Calculated properties

According to r²SCAN+rVV10, Ge(100)-(2×1), with one Cl on each dimer atom, after adsorbing 6.3 O per nm² (1.28 nm² cell) (remark: a rebuilt layer, which a real surface needn't reach; this method missed its lab check on level shifts) has a VBM of the upper half of the slab vs. vacuum of -6.41 eV and a conduction band edge of the slab's upper half on the absolute (vacuum) scale of -4.96 eV.
At the HSE06//r²SCAN+rVV10 level, initially bare rutile SnO2(110), after adsorbing 9.3 H per nm² (1.29 nm² cell) (remark: a rebuilt layer, which a real surface needn't reach; sensitive to the slab's thickness) shows a VBM of the upper half of the slab vs. vacuum of -4.63 eV and a conduction band edge of the slab's upper half on the absolute (vacuum) scale of -2.57 eV.
According to HSE06//r²SCAN+rVV10, initially adsorbate-free hexagonal La2O3(0001) bearing 7.5 adsorbed HCl per nm² (cell area 1.20 nm²) (remark: a rebuilt layer, which a real surface needn't reach) has a VBM of the upper half of the slab vs. vacuum of -7.47 eV and a conduction band edge of the slab's upper half on the absolute (vacuum) scale of -1.74 eV.
At the HSE06//r²SCAN+rVV10 level, OH-capped Si(111) with 2.6 OH per nm² swapped for F (one OH on every top Si before exchange) (cell area 1.15 nm²) (remark: r2SCAN+rVV10 missed its lab check on level shifts) shows a VBM of the upper half of the slab vs. vacuum of -5.34 eV and a conduction band edge of the slab's upper half on the absolute (vacuum) scale of -3.79 eV.
At the r²SCAN+rVV10 level, 3/4-ML F-covered GaN(0001) (ML = one F per top Ga) after uptake of 1.0 HF per nm² (cell area 1.05 nm²) (remark: the polar slab has an unscreened field) shows a VBM of the upper half of the slab vs. vacuum of -7.74 eV and a conduction band edge of the slab's upper half on the absolute (vacuum) scale of -5.23 eV.
According to r²SCAN+rVV10, the H-covered 4H-SiC(000-1) face (H:C = 1:1 in the top layer) after 6.1 H per nm² are replaced by I (cell area 0.98 nm²) (remark: on the hexagonally stacked one of this polytype's two terraces; this method missed its lab check on level shifts) has a VBM of the upper half of the slab vs. vacuum of -4.75 eV and a conduction band edge of the slab's upper half on the absolute (vacuum) scale of -2.78 eV.
At the HSE06//r²SCAN+rVV10 level, hydroxylated m-ZrO2 (001) surface, bridging OH density 7.5 nm⁻² (cell area 1.07 nm²) shows a VBM of the upper half of the slab vs. vacuum of -7.84 eV and a conduction band edge of the slab's upper half on the absolute (vacuum) scale of -2.32 eV.